First-principles data

Task: estimate the OFR2 result for TaMo₄N₅ (space group Amm2, no. 38).
Answer: density of states within about 0.2 eV of the Fermi level 0.490 states/eV per atom

Task: estimate the HSE result for ordered TiGa₀.₂Al₀.₈ (space group P4/mmm, no. 123).
Answer: density of states within about 0.2 eV of the Fermi level 0.569 states/eV per atom

Task: estimate the HISS+SOC result for AgAu₂Al (space group Cm, no. 8).
Answer: density of states within about 0.2 eV of the Fermi level 0.178 states/eV per atom and mean Fermi velocity 11.68 10⁵ m/s

Q: What does GGA-PBEsol give for HfCuSn (space group P6₃mc, no. 186) (ε_[11̄00] = -2%, uniaxial) (remark: without LO-TO splitting)?
A: The top optical phonon is 225 cm⁻¹.

Q: What does HSE give for ordered Ga₀.₄Al₀.₆P (space group I4̄m2, no. 119) (under 3 GPa pressure)?
A: The theoretical smallest direct gap is 2.236 eV.

Task: estimate the r2SCAN+D3(BJ) result for α-Bi₂SeO₅ (space group Aem2, no. 39) (ε_[001] = -0.8%, uniaxial) (remark: without LO-TO splitting).
Answer: top optical phonon 820 cm⁻¹

Q: What does r²SCAN give for LaAuN (space group P4/nmm, no. 129)?
A: The density of states within about 0.2 eV of the Fermi level is 0.278 states/eV per atom, the Drude plasma energy (mean over directions) is 3.965 eV, the Drude plasma energy (in the basal plane) is 3.898 eV, the Drude plasma energy (along c) is 4.095 eV, the resistivity times mean free path, ρλ (mean over directions) is 22.15 10⁻¹⁶ Ω m² and the resistivity times mean free path, ρλ (in the basal plane) is 25.54 10⁻¹⁶ Ω m².

Task: estimate the r²SCAN result for BaRu₂GeP (space group I4mm, no. 107).
Answer: energy of formation -0.80 eV per atom

Task: estimate the r2SCAN+D4 result for ZnAlBO₄ (space group I4̄, no. 82) (biaxial ε_∥ = -1.6%, (001) plane).
Answer: theoretical smallest direct gap 5.232 eV

Q: What does evGW0@PBEsol give for BaPbBiTaO₆ (space group Cm, no. 8)?
A: The theoretical smallest direct gap is 2.995 eV.

Q: What does PET-MAD-S 1.6 (machine-learned potential) give for CaScZn₄ (space group Pmmm, no. 47) (biaxial ε_∥ = -2%, (001) plane)?
A: The energy relative to the unstrained cell is 5.830 meV/atom and the mean in-plane stress, positive in tension is -2.566 GPa.

Q: What does GGA-PBEsol give for LiCuInAlTe₄ (space group I4̄, no. 82)?
A: The hole mass (harmonic mean over directions) is 0.405 m_e, the shear modulus (Hill average) is 16.15 GPa, the Young's modulus (Hill average) is 42.62 GPa, the elastic constant C11 is 52.65 GPa, the elastic constant C12 is 32.39 GPa and the elastic constant C13 is 32.04 GPa.

Q: What does HSE give for Cu2Ag2In (space group Cm)?
A: The energy of formation is -0.01 eV per atom.

Q: What does r²SCAN give for CaCdO₂ (space group Pnma, no. 62)?
A: The volume is 13.6 Å³ per atom.

Task: estimate the DFT-LDA result for TiGaAl (space group P6̄m2, no. 187).
Answer: volume 15.1 Å³ per atom

Q: What does rMS-RPBEl give for dialuminum triselenide (space group I4₁md, no. 109)?
A: The energy of formation is -0.85 eV per atom.
Experimentally, Al2Se3 (phase not stated) has a formation enthalpy of -129 kcal/mol (298 K).

Task: estimate the r²SCAN result for Cs₂AgRhCl₆ (space group P3̄m1, no. 164).
Answer: mean electron mass 1.66 electron masses

Task: estimate the GGA-PBEsol result for ordered CsAcSe₁.₅S₀.₅ (space group Pm, no. 6).
Answer: volume 36.5 Å³ per atom

Q: What does GFN1-xTB (tight binding) give for PbSi₅C₂ (space group Amm2, no. 38)?
A: The density of states within about 0.2 eV of the Fermi level is 0.356 states/eV per atom, the shear modulus (Hill average) is 47.09 GPa, the Young's modulus (Hill average) is 123.3 GPa, the Poisson's ratio (Hill average) is 0.309, the longitudinal speed of sound in a polycrystal is 6.148 km/s and the transverse speed of sound in a polycrystal is 3.233 km/s.

Task: estimate the HSE result for ordered Cs₁.₅K₀.₅LiP (space group Pm, no. 6).
Answer: theoretical band gap 1.64 eV

Task: estimate the HSE result for MgRhAl (space group P6̄2m, no. 189) (remark: doubtful: it includes the strain energy of another functional's geometry).
Answer: energy of formation -0.72 eV per atom

Q: What does MACE-MPA-0 (machine-learned potential) give for Sr₂BiNbO₆ (space group R3̄, no. 148)?
A: The energy of formation is -2.59 eV per atom.

Q: What does r²SCAN give for ScIn3Ga2N6 (space group P3m1)?
A: The hole mass (harmonic mean over directions) is 0.565 m_e.

Q: What does rev-vdW-DF2 give for Sc₃RhNi₂ (space group P4/mmm, no. 123)?
A: The volume is 15.9 Å³ per atom.

Q: What does r²SCAN give for Cu5In (space group P-6m2)?
A: The density of states within about 0.2 eV of the Fermi level is 0.262 states/eV per atom, the Drude plasma energy (mean over directions) is 7.237 eV, the Drude plasma energy (in the basal plane) is 7.067 eV, the Drude plasma energy (along c) is 7.565 eV, the resistivity times mean free path, ρλ (mean over directions) is 9.854 10⁻¹⁶ Ω m² and the resistivity times mean free path, ρλ (in the basal plane) is 9.802 10⁻¹⁶ Ω m².

Task: estimate the rVV10 result for NOF (space group P212121) (at 4.5 GPa) (remark: doubtful: the cells may differ in a second way, such as a distortion that only some of them made, so their differences needn't come from the stated change; without LO-TO splitting).
Answer: top optical phonon 2055 cm⁻¹

Q: What does r2SCAN+D3(BJ)-ATM give for Cs₂NaAlBr₆ (space group Fm3̄m, no. 225) (remark: doubtful)?
A: The hole mass (harmonic mean over directions) is 1.235 m_e.

Task: estimate the DD-r2SCANH result for ordered Rb₀.₅K₀.₅Ba₀.₅Sr₀.₅I₃ (space group R3, no. 146).
Answer: theoretical band gap 6.60 eV

Task: estimate the r2SCAN+SOC result for Fr₂TlInI₆ (space group Fm3̄m, no. 225).
Answer: energy of formation -1.24 eV per atom

Q: What does PET-OMat-S (machine-learned potential) give for Sr3Al2As3P (space group C2) (+2.4% uniaxial strain along [100], other dimensions held)?
A: The lowest optical phonon at the zone centre (negative if imaginary) is 53.72 cm⁻¹.

Q: What does SG4 give for CsHSe (space group P21/m)?
A: The volume is 33.3 Å³ per atom.

Q: What does r²SCAN give for TiRhCu (space group C2/c, no. 15) (biaxial ε_∥ = +3%, (010) plane)?
A: The lattice constant a is 4.865 Å, the lattice constant b is 7.705 Å, the lattice constant c is 4.929 Å, the density is 8.265 g/cm³, the mean distance to the nearest neighbour is 2.539 Å and the shortest distance from Rh to its first shell of neighbours is 2.526 Å.